DFT results

compound & system & method & remark & result \\
\hline
amorphous HfO$_2$ with 6.7 OH/nm² & dimethylbis(methylcyclopentadienyl)hafnium adsorbed on a full inhibitor layer of acetic acid (bound by AcOH + OH* → C2H3O2* + H2O; 6.7 per nm²), less one molecule per cell,, slab cell with a surface area of 1.19 nm² & rev-vdW-DF2//r²SCAN+rVV10 & not checked against measurements; one patch of a glass that a learned potential made & E$_{ads}$ of the molecule (negative = bound) -0.69 eV \\
gaseous TiI & name: titanium monoiodide & binary-encounter-Bethe (BEB) theory on Hartree-Fock orbitals with an ωB97M-V threshold & not checked against measurements; Hartree-Fock's electronic state may differ from DFT's & electron-impact TICS at 8 eV 0.330 Å²; electron-impact TICS at 10 eV 1.08 Å²; electron-impact TICS at 12 eV 2.58 Å²; electron-impact TICS at 15 eV 4.71 Å²; electron-impact TICS at 20 eV 7.09 Å²; electron-impact TICS at 30 eV 9.37 Å² \\
clean TiN(100) & N atom (bonded to 3 Si, and to Ti of the surface) of intact adsorbed trisilylamine, adsorbate coverage of 0.86 per nm² & r²SCAN ΔSCF on r²SCAN+rVV10 geometries & its lab check passed, but had no case like this; at best metastable, as a reacted form is lower & N 1s XPS peak position on a Fermi-referenced binding-energy scale calibrated with one measured line 399.13 eV; N 1s relative binding energy (substrate line set to zero) 1.91 eV; initial-state component of the N 1s binding energy shift with respect to the substrate line 0.83 eV; final-state contribution to the N 1s core-level shift relative to the substrate peak 1.08 eV \\
vapor-phase conversion of MoOCl$_3$ and CO to MoCl$_3$ and CO$_2$ via oxygen transfer & - & ωB97X-D3(BJ) & - & internuclear separation of the reacting Mo–O bond in the first reactant 1.64 Å; BO_Mayer(Mo–O) of the reacting bond in reactant 1 2.10; Hirshfeld charge of Mo in the first reactant 0.76 e \\